Simulation summary

CaSn2Te3 [#71]
functional: PBEsol
electron band mass: 0.12 m_0

GdCuF6 [#166], on the lattice of LaCuF6
functional: MS-PBEl
remark: doubtful
electron band mass: 1.15 m_0

C3H7NO2 [#2], at 2 GPa
functional: mTASK
electron band mass: 4.24 m_0

3R-MoSe2
functional: HSE06+D3
electron band mass: 0.54 m_0
measured: MoSe2 (P63/mmc): electron mass 0.8 m_e (monolayer)

Si2H2Cl4 [#14], on the lattice of Ge2H2Cl4
functional: rVV10
electron band mass: 1.64 m_0

Sr2TeSeV4O16 [#12]
functional: r²SCAN
electron band mass: 1.13 m_0

MgMnSe2 [#115], +1% biaxial strain in the (001) plane
functional: HSE06
electron band mass: 0.17 m_0

Li3BiO4 [I4/mmm]
functional: r²SCAN
electron band mass: 0.69 m_0

GeFBr [P21/m], on the lattice of SnFBr
functional: rVV10
electron band mass: 0.77 m_0

Na2ScBiSe2S2 [#10], +0.5% biaxial strain in the (001) plane
functional: r²SCAN
remark: doubtful
electron band mass: 0.81 m_0

C18H10F3NO6S4 [P-1], at 3 GPa
functional: LDA
electron band mass: 5.35 m_0

PbClI [#62]
functional: GLLB-SC
remark: doubtful
electron band mass: 0.43 m_0

CsAs4N3O6 [#191], +1.8% shear strain between [1-100] and [11-20]
functional: PBEsol
electron band mass: 0.44 m_0

C4O2Se4 [#14], +1.5% biaxial strain in the (010) plane
functional: rVV10
electron band mass: 1.83 m_0

C4H5N3O2 [#1], +2% uniaxial strain along [010], other dimensions held
functional: r2SCAN+D3(BJ)
remark: doubtful
electron band mass: 3.52 m_0

Tl2GeSe3 [#2], +0.75% biaxial strain in the (001) plane
functional: r²SCAN
remark: doubtful
electron band mass: 0.46 m_0